Calculated properties

ZrS<sub>2</sub> [P2<sub>1</sub>/c], +1.6% biaxial strain in the (010) plane; GGA-PBEsol; lattice constant a: 6.130 angstrom; lattice parameter b: 6.260 angstrom; c-axis length: 6.394 angstrom; density: 4.260 g/cm³; mean NN distance: 2.513 angstrom; shortest center-to-vertex distance in the S coordination polyhedron: 2.456 angstrom; vs experimental value: unstrained ZrS2 (P-3m1): density = 3.82 g/cm³ (pycnometry)
Ni<sub>2</sub>Pt<sub>3</sub>CoSi<sub>3</sub> [P3m1]; r²SCAN; lattice constant a: 3.833 angstrom; c-axis length: 9.972 angstrom; density: 11.07 g/cm³; mean NN distance: 2.309 angstrom
NbTi<sub>3</sub> [Imm2], -2% biaxial strain in the (100) plane; GGA-PBE; lattice constant a: 2.859 angstrom; lattice parameter b: 9.255 angstrom; c-axis length: 5.165 angstrom; density: 5.748 g/cm³; mean NN distance: 2.711 angstrom; shortest center-to-vertex distance in the Ti coordination polyhedron: 2.694 angstrom
antiperovskite Sc<sub>3</sub>BPb; GGA-PBE; lattice constant a: 4.684 angstrom; density: 5.703 g/cm³; mean NN distance: 2.536 angstrom; vs experimental value: a = 4.622 Å (antiperovskite)
TiSiGe [C2/m], +1.2% biaxial strain in the (001) plane; GGA-PBEsol; lattice constant a: 13.90 angstrom; lattice parameter b: 3.625 angstrom; c-axis length: 7.191 angstrom; density: 5.447 g/cm³; mean NN distance: 2.521 angstrom; shortest center-to-vertex distance in the Ti coordination polyhedron: 2.588 angstrom
VTi<sub>3</sub>O<sub>8</sub> [P-4m2], -1.5% uniaxial strain along [001]; GGA-PBE; lattice constant a: 3.803 angstrom; c-axis length: 9.486 angstrom; density: 3.903 g/cm³; mean NN distance: 1.940 angstrom; shortest center-to-vertex distance in the O coordination polyhedron: 1.929 angstrom; maximum distance from O to its first-shell neighbors: 2.014 angstrom
Mo<sub>2</sub>W [P-3m1], +1.5% uniaxial strain along [0001]; GGA-PBEsol; lattice constant a: 4.419 angstrom; c-axis length: 2.759 angstrom; density: 13.37 g/cm³; mean NN distance: 2.711 angstrom; shortest center-to-vertex distance in the W coordination polyhedron: 2.713 angstrom; maximum distance from W to its first-shell neighbors: 2.759 angstrom
PbGe<sub>2</sub>SnTe<sub>5</sub> [P3m1]; rev-vdW-DF2; lattice constant a: 4.274 angstrom; c-axis length: 17.21 angstrom; density: 6.763 g/cm³; mean NN distance: 2.969 angstrom; shortest center-to-vertex distance in the Pb coordination polyhedron: 3.038 angstrom; maximum distance from Pb to its first-shell neighbors: 3.038 angstrom
SnSeS [P3m1]; r2SCAN+D3(BJ); lattice constant a: 3.743 angstrom; c-axis length: 12.17 angstrom; density: 5.169 g/cm³; mean NN distance: 2.626 angstrom
Nb3MoS7Se [P3m1], +0.5% biaxial strain in the (0001) plane; PBE+D3(BJ); lattice constant a: 3.297 angstrom; c-axis length: 23.93 angstrom; density: 4.996 g/cm³; mean NN distance: 2.462 angstrom; shortest center-to-vertex distance in the Se coordination polyhedron: 2.545 angstrom; maximum distance from Se to its first-shell neighbors: 2.545 angstrom
LiScCoH5 [P4/nmm], -3% biaxial strain in the (001) plane; GGA-PBE; lattice constant a: 4.376 angstrom; c-axis length: 6.670 angstrom; density: 3.013 g/cm³; mean NN distance: 1.710 angstrom; shortest center-to-vertex distance in the Co coordination polyhedron: 1.545 angstrom; maximum distance from Co to its first-shell neighbors: 1.581 angstrom
ScZrGa2 [Pmmm], +2% biaxial strain in the (001) plane; GGA-PBEsol; lattice constant a: 3.105 angstrom; lattice parameter b: 4.004 angstrom; c-axis length: 5.926 angstrom; density: 6.213 g/cm³; mean NN distance: 2.932 angstrom; shortest center-to-vertex distance in the Sc coordination polyhedron: 2.930 angstrom
zinc-blende AlP [F-43m]; GGA-PBEsol; lattice constant a: 5.467 angstrom; density: 2.355 g/cm³; mean NN distance: 2.367 angstrom; shortest center-to-vertex distance in the Al coordination polyhedron: 2.367 angstrom; maximum distance from Al to its first-shell neighbors: 2.367 angstrom; vs experimental value: a = 5.451 Å (cubic), density = 2.36 g/cm³ (sphalerite, X-ray density)
PdCu5Sn2 [Pm], +0.5% uniaxial strain along [100]; r²SCAN; lattice constant a: 4.797 angstrom; lattice parameter b: 4.380 angstrom; c-axis length: 5.495 angstrom; density: 9.514 g/cm³; mean NN distance: 2.631 angstrom; shortest center-to-vertex distance in the Cu coordination polyhedron: 2.575 angstrom
ordered Sc<sub>0.4</sub>In<sub>0.2</sub>Al<sub>0.4</sub>N [C2/m]; GGA-PBE; lattice constant a: 10.39 angstrom; lattice parameter b: 3.095 angstrom; c-axis length: 7.567 angstrom; density: 5.141 g/cm³; mean NN distance: 2.134 angstrom; interaxial angle β in the conventional cell: 119.2 deg
diamond (C), -1% biaxial strain in the (111) plane; GGA-PBEsol; lattice constant a: 3.534 angstrom; density: 3.614 g/cm³; mean NN distance: 1.527 angstrom; shortest center-to-vertex distance in the C coordination polyhedron: 1.527 angstrom; maximum distance from C to its first-shell neighbors: 1.540 angstrom; strain along the (111) plane normal: 0.117 %; vs experimental value: unstrained C (diamond (bort), Fd-3m): density = 3.5 g/cm³; unstrained C (diamond, Fd-3m): a = 3.567 Å (natural diamond)